Computed values

## molybdenum interstitial in amorphous Y2Si2O7, charge q = +5, EF − E_VBM = Eg/2, mean of the per-cell minimum-energy sites
HSE06 on r2SCAN geometries results
remark: not checked against measurements; a learned potential made the glass
solution energy (against a free Mo atom): -1.31 eV

## interstitial H near the Al2SiO5/GaN(0001) interface, 0.3 Å inside GaN from interface 2, where its N face (000-1) meets Al2SiO5, charge +1 geometry bonded to 1 N, charge -1 geometry bonded to 1 Si
r2SCAN results
remark: one site in one model; a metastable level in HSE06; the H stays a proton, with its electrons on the stack's own atoms; the same calculation in HSE06 missed its lab check
transition level above valence band of GaN (0/-1): 1.80 eV

## H2O-mediated scission of B-O in [BF3-OSiH3]⁻ in water, a cluster mimicking borosilicate glass, neat H₂O, direct path not via an adduct, 3 added explicit H₂O
PBE0-D3(BJ)/SMD//B3LYP-D4 results
remark: this method missed its lab check; the change with temperature is unreliable
log10 of the Eyring rate per bond in s⁻¹ (80 °C, in pure water): -12.0
log10 of the Eyring rate per bond in s⁻¹ (160 °C, in pure water): -8.5

## clean β-Ga2O3(010) slab, surface Ga atom (bonded to 3 O, and to N of the adsorbate; 0.3 Å below the adsorbate-free surface's top heavy atom) beside reacted SiH(NMe2)3 (split into C4H12N2Si (on Ga and O), H (on Ga) and C2H6N (on Ga)), adsorbate coverage of 0.73 per nm²
PBEsol ΔSCF on r2SCAN+rVV10 geometries results
remark: its lab check passed, but had no case like this; the surface is metastable, as it has a lower form; its calibration, in a metal, may not carry over; other products may be lower
core-level Ga 2p3/2 binding energy (from the vacuum level of the adsorbate-free surface, calibrated to one measured line): 1123.00 eV

## amorphous indium zinc oxide with an atomic In:Zn ratio of 1:1, H atom (of a hydroxyl; nearest O at 0.974 and 1.84 Å; its O has Zn at 2.05 Å (which has 5 O), Zn at 2.05 Å (4 O)) at interstitial H (charge -1; as a hydroxyl; nearest metals Zn at 2.5 Å, Zn at 2.7 Å, In at 2.8 Å, In at 2.8 Å and In at 3.0 Å)
r2SCAN results
remark: such values missed their lab check, which had only other elements; a learned potential made the glass; it may ionize in a larger cell; metals trap two of the electrons, and in HSE06 such forms are almost never as stable as charge +1
quadrupole coupling C_Q of ²H: 0.262 MHz
field-gradient asymmetry η: 0.04

## Mo(110) surface with a 1/2 ML (2×1) oxygen overlayer in threefold sites, C atom (in C13H17HfO; bonded to 3 C and Hf; one of 2 alike) of reacted Hf(MeCp)2Me(OMe) (split into C13H17HfO (on Mo and O) and CH3 (on Mo)), adsorbate coverage of 0.55 per nm²
r2SCAN ΔSCF on r2SCAN+rVV10 geometries results
remark: its lab check passed, but had no case like this; other products may be lower
core-level C 1s binding energy (from the Fermi level, calibrated to one measured line): 284.97 eV

## Ni(cyclo[CCHCHCHCH])(CH2CHCH2) on NiAl(100) (Al termination)
rev-vdW-DF2 results
remark: an adsorbate's ring lies on the surface, and has nearly left its metal
shortest bond from adsorbate Ni to surface Al: 2.40 Å
shortest bond from adsorbate Ni to surface Ni: 2.67 Å
shortest bond from adsorbate C to surface Al: 2.29 Å
longest Ni-C bond length within the adsorbate: 2.19 Å
longest C-C bond length within the adsorbate: 1.45 Å

## Ir(111) with a (2×2) O adlayer at quarter-monolayer coverage in fcc hollows, band of the Ru-O stretch of O bonded to two Ir and Ru (one mode per cell) at the reacting site after the step RuCp2 → Ru(C5H5)* + C5H5*, cell area 1.0 nm²
rev-vdW-DF2 results
remark: not checked against measurements; the product may have lower forms
infrared intensity (per cell, field normal to the surface): 0.1 km/mol